First-principles data

Within PBE+D3(BJ), indium monotelluride (InTe) (space group P6_3/mmc) is found to have a cell length a of 4.314 Å, a lattice constant c of 17.59 Å, a crystal density of 5.681 g/cm3, an avg. NN distance rNN of 2.825 Å and a mean interlayer spacing ⟨d⟩ of 8.793 Å. When InTe (I4/mcm) is measured, the density is 6.29 g/cm³ (298 K).